First-principles data

cubic Sc2TcPt intermetallic in Fm-3m, #225 | DFT (PBEsol) | phonon contribution to the resistivity at T = 300 K along the best-conducting axis 6.16 micro-ohm cm | resistivity anisotropy ρ_max/ρ_min 1.00 | phonon contribution to the electrical resistivity at 77 K (Ziman formula) 0.82 micro-ohm cm | temperature coefficient of the phonon-limited resistivity at 300 K 0.37 % per K | electron mean free time in the Drude model at 300 K 21.5 fs | PBEsol plasma energy 6.08 eV
hexagonal zirconium nickel telluride Zr6NiTe2 in P-62m, #189 | DFT (PBEsol) | phonon contribution to the resistivity at T = 300 K along the best-conducting axis 16.28 micro-ohm cm | resistivity anisotropy ρ_max/ρ_min 13.87 | phonon contribution to the electrical resistivity at 77 K (Ziman formula) 6.57 micro-ohm cm | temperature coefficient of the phonon-limited resistivity at 300 K 0.36 % per K | electron mean free time in the Drude model at 300 K 14.5 fs | PBEsol plasma energy 2.82 eV
cubic Laves phase Al2Y | DFT (PBEsol) | phonon contribution to the resistivity at T = 300 K along the best-conducting axis 34.70 micro-ohm cm | resistivity anisotropy ρ_max/ρ_min 1.00 | 300 K nanowire resistivity for a square cross section 8 nm on a side 57.8 micro-ohm cm
cubic LiNiGa2 intermetallic in Fm-3m, #225 | DFT (PBEsol) | phonon contribution to the resistivity at T = 300 K along the best-conducting axis 7.15 micro-ohm cm | resistivity anisotropy ρ_max/ρ_min 1.00 | phonon contribution to the electrical resistivity at 77 K (Ziman formula) 1.12 micro-ohm cm | temperature coefficient of the phonon-limited resistivity at 300 K 0.37 % per K | electron mean free time in the Drude model at 300 K 13.5 fs | PBEsol plasma energy 7.12 eV
tetragonal Pa2CN in P4/mmm, #123 | DFT (PBEsol) | phonon contribution to the resistivity at T = 300 K along the best-conducting axis 10.04 micro-ohm cm | resistivity anisotropy ρ_max/ρ_min 1.18 | phonon contribution to the electrical resistivity at 77 K (Ziman formula) 0.97 micro-ohm cm | temperature coefficient of the phonon-limited resistivity at 300 K 0.43 % per K | electron mean free time in the Drude model at 300 K 16.6 fs | PBEsol plasma energy 5.29 eV
epsilon-Ti2N in P4_2/mnm, #136 | r2SCAN meta-GGA | phonon contribution to the resistivity at T = 300 K along the best-conducting axis 13.02 micro-ohm cm | resistivity anisotropy ρ_max/ρ_min 2.91 | phonon-limited resistivity at 77 K from the Ziman formula (r2SCAN) 1.48 micro-ohm cm | temperature coefficient of resistivity (TCR) due to electron-phonon scattering at 300 K, calculated with r2SCAN 0.451 % per K | τ_Drude (300 K, r2SCAN) 13.6 fs | r2SCAN plasma frequency 3.94 eV
monoclinic Sr2PdAg3 intermetallic in Cm, #8 | DFT (PBEsol) | phonon contribution to the resistivity at T = 300 K along the best-conducting axis 10.27 micro-ohm cm | resistivity anisotropy ρ_max/ρ_min 1.41 | phonon contribution to the electrical resistivity at 77 K (Ziman formula) 2.47 micro-ohm cm | temperature coefficient of the phonon-limited resistivity at 300 K 0.34 % per K | electron mean free time in the Drude model at 300 K 23.0 fs | PBEsol plasma energy 4.24 eV
tetragonal lithium palladium platinum hydride Li4PdPt3H4 in P4/mmm, #123 | r2SCAN meta-GGA | phonon contribution to the resistivity at T = 300 K along the best-conducting axis 2.42 micro-ohm cm
Ni3N in R-3c | DFT (PBEsol) | phonon contribution to the resistivity at T = 300 K along the best-conducting axis 21.42 micro-ohm cm | resistivity anisotropy ρ_max/ρ_min 1.43 | phonon contribution to the electrical resistivity at 77 K (Ziman formula) 3.46 micro-ohm cm | temperature coefficient of the phonon-limited resistivity at 300 K 0.39 % per K | electron mean free time in the Drude model at 300 K 19.1 fs | PBEsol plasma energy 3.09 eV
monoclinic rubidium palladium arsenide RbPd2As2 in C2/m, #12 | DFT (PBEsol) | phonon contribution to the resistivity at T = 300 K along the best-conducting axis 26.45 micro-ohm cm | resistivity anisotropy ρ_max/ρ_min 26.12 | phonon contribution to the electrical resistivity at 77 K (Ziman formula) 8.56 micro-ohm cm | temperature coefficient of the phonon-limited resistivity at 300 K 0.351 % per K | electron mean free time in the Drude model at 300 K 10.4 fs | PBEsol plasma energy 3.24 eV
tetragonal Ni2CaSiP in I4mm, #107 | r2SCAN meta-GGA | phonon contribution to the resistivity at T = 300 K along the best-conducting axis 18.48 micro-ohm cm | resistivity anisotropy ρ_max/ρ_min 1.54 | phonon-limited resistivity at 77 K from the Ziman formula (r2SCAN) 3.02 micro-ohm cm | temperature coefficient of resistivity (TCR) due to electron-phonon scattering at 300 K, calculated with r2SCAN 0.385 % per K | τ_Drude (300 K, r2SCAN) 10.5 fs | r2SCAN plasma frequency 4.39 eV
hexagonal Pt2HfAl intermetallic in P6_3/mmc, #194 | DFT (PBEsol) | phonon contribution to the resistivity at T = 300 K along the best-conducting axis 17.16 micro-ohm cm | resistivity anisotropy ρ_max/ρ_min 2.33 | phonon contribution to the electrical resistivity at 77 K (Ziman formula) 3.50 micro-ohm cm | temperature coefficient of the phonon-limited resistivity at 300 K 0.36 % per K | electron mean free time in the Drude model at 300 K 12.1 fs | PBEsol plasma energy 4.36 eV